Simulation summary

single N-for-S substitution in a freestanding 2H-MoS$_{2}$ monolayer strained in plane to ε$_{xx}$ = ε$_{yy}$ = +2%; DFT-HSE06 (remark: not checked against measurements); formation energy of the neutral defect, referenced to N$_{2}$ gas and α-S 2.41 eV
substitutional In on the S site in freestanding 2H-WS$_{2}$ monolayer; r2SCAN+rVV10 (remark: not checked against measurements); formation energy of the neutral defect relative to solid In and α-S 3.42 eV
Sn on S's site in free-standing monolayer PdS2 (pentagonal); DFT-HSE06 (remark: depends on the cell's size; a hybrid suits the metal reservoir poorly; a lower bound, as the guest's own compounds aren't counted; not checked against measurements); E$_{f}$(q = 0), S-rich, μ_Sn = μ(α-Sn) 1.22 eV; E$_{f}$(q = 0), Pd-rich, μ_Sn = μ(α-Sn) 0.58 eV
Cr on B's site in free-standing monolayer h-BN; DFT-HSE06 (remark: depends on the cell's size; a hybrid suits the metal reservoir poorly; a lower bound, as the guest's own compounds aren't counted; not checked against measurements); formation energy of the neutral defect, B-rich, relative to body-centred cubic Cr 4.58 eV; formation energy of the neutral defect, N-rich, relative to body-centred cubic Cr 1.91 eV
Y on Se's site in free-standing monolayer 1T-PtSe2; rev-vdW-DF2 (remark: depends on the cell's size; the same atoms are lower as another defect; a lower bound, as the guest's own compounds aren't counted; not checked against measurements); neutral defect formation energy under Pt-rich conditions, with μ_Y referenced to hcp Y -0.78 eV; neutral defect formation energy under Se-rich conditions, with μ_Y referenced to hcp Y -0.34 eV
an adatom of O on free-standing monolayer ZrNCl (β); rev-vdW-DF2 (remark: the same atoms are lower as another defect; not checked against measurements); formation energy of the neutral defect relative to gas-phase O$_{2}$ 1.21 eV
O$_{2}$ substituting for Se in freestanding monolayer 2H-MoSe$_{2}$; r2SCAN+rVV10 (remark: a lower bound, as the guest's own compounds aren't counted; not checked against measurements); neutral-state formation energy, Mo-rich, relative to O$_{2}$ gas for O -2.51 eV; neutral-state formation energy, Se-rich, relative to O$_{2}$ gas for O -1.49 eV
substitutional O on the S site in freestanding 1T-SnS$_{2}$ monolayer; DFT-HSE06 (remark: not checked against measurements); formation energy of the neutral defect, referenced to O$_{2}$ gas and α-S -1.25 eV
Sb on Ga's site in free-standing monolayer GaS; DFT-HSE06 (remark: not checked against measurements); neutral defect formation energy (solid antimony and solid gallium references) 2.92 eV
substitutional S on the Se site in freestanding 2H-WSe$_{2}$ monolayer; r2SCAN+rVV10 (remark: not checked against measurements); formation energy when neutral (from α-S and solid Se) -0.46 eV
Ga on Ge's site in free-standing monolayer GeSe (puckered); DFT-HSE06 (remark: not checked against measurements); formation energy when neutral (from solid Ga and diamond-structure Ge) 0.04 eV
substitutional Br on the Se site in freestanding 1T-HfSe$_{2}$ monolayer; DFT-HSE06 (remark: depends on the cell's size; not checked against measurements); neutral defect formation energy (solid bromine and solid selenium references) 0.28 eV
(O_Te–V_Te) pair, both in one Te plane, in free-standing trigonal-prismatic (2H) monolayer MoTe$_{2}$; DFT-HSE06 (remark: not checked against measurements); defect formation energy in the neutral charge state, with chemical potentials set by O$_{2}$ gas and solid Te 1.18 eV
a vacancy of Se beside a vacancy of Se in the same plane in free-standing monolayer GaSe; DFT-HSE06 (remark: not checked against measurements); neutral defect formation energy relative to bulk Se 5.74 eV; ΔE$_{f}$, neutral charge state, Ga-rich conditions 2.90 eV; ΔE$_{f}$, neutral charge state, Se-rich conditions 5.74 eV
F adatom defect in free-standing monolayer GaTe; DFT-HSE06 (remark: the same atoms are lower as another defect; not checked against measurements); formation energy of the neutral defect relative to gas-phase F$_{2}$ -1.51 eV
S interstitial within a freestanding 1T-ZrS$_{2}$ monolayer; rev-vdW-DF2 (remark: the same atoms are lower as another defect; depends on the cell's size; not checked against measurements); E$_{form}$ of the neutral defect relative to bulk α-S 2.95 eV; ΔE$_{f}$, neutral charge state, Zr-rich conditions 5.30 eV; ΔE$_{f}$, neutral charge state, S-rich conditions 2.95 eV
substitutional P on the S site in freestanding 1T-PtS$_{2}$ monolayer; rev-vdW-DF2 (remark: a lower bound, as the guest's own compounds aren't counted; not checked against measurements); formation energy of the neutral defect under Pt-rich conditions, with P from black P 0.57 eV; formation energy of the neutral defect under S-rich conditions, with P from black P 1.07 eV
I on S's site in free-standing monolayer 1T-HfS2; rev-vdW-DF2 (remark: depends on the cell's size; a lower bound, as the guest's own compounds aren't counted; not checked against measurements); E^f[D^0] at the Hf-rich limit, with solid I as the I reservoir -1.34 eV; E^f[D^0] at the S-rich limit, with solid I as the I reservoir 1.01 eV
a vacancy of Se in free-standing monolayer WSSe (Janus 2H); r2SCAN+rVV10 (remark: not checked against measurements); neutral defect formation energy relative to bulk Se 2.58 eV
Cl on S's site in free-standing monolayer GeS (puckered); rev-vdW-DF2 (remark: the same atoms are lower as another defect; not checked against measurements); formation energy of the neutral defect, referenced to Cl$_{2}$ gas and α-S 0.53 eV
substitutional Mn on the Zr site in freestanding 1T-ZrSe$_{2}$ monolayer; DFT-HSE06 (remark: a hybrid suits the metal reservoir poorly; not checked against measurements); formation energy when neutral (from α-Mn and hcp Zr) 3.33 eV
niobium atom replacing titanium in a free-standing TiS$_{3}$ monolayer; DFT-HSE06 (remark: not checked against measurements); formation energy when neutral (from bcc Nb and hcp Ti) 0.76 eV
Mo adatom on the Se side of free-standing monolayer Janus 2H-MoSSe; r2SCAN+rVV10 (remark: the same atoms are lower as another defect; not checked against measurements); ΔH$_{f}$(q = 0) vs bcc Mo 5.10 eV
P on Se's site in free-standing monolayer InSe; rev-vdW-DF2 (remark: a lower bound, as the guest's own compounds aren't counted; not checked against measurements); formation energy of the neutral defect under In-rich conditions, with P from black P 0.96 eV; formation energy of the neutral defect under Se-rich conditions, with P from black P 1.85 eV
O on Sb's site in free-standing monolayer antimonene (buckled honeycomb); DFT-HSE06 (remark: depends on the cell's size; not checked against measurements); defect formation energy in the neutral charge state, with chemical potentials set by O$_{2}$ gas and solid Sb -0.27 eV; formation energy when neutral (with Sb from the monolayer itself and the rest from the elements) -0.22 eV
H adatom on a freestanding 1T-phase SnSe$_{2}$ monolayer; r2SCAN+rVV10 (remark: depends on the cell's size; not checked against measurements); formation energy of the neutral defect relative to gas-phase H$_{2}$ 0.70 eV
a vacancy of Te beside a vacancy of Te across the layer in free-standing monolayer 2H-WTe2; rev-vdW-DF2 (remark: not checked against measurements); neutral defect formation energy relative to bulk Te 3.60 eV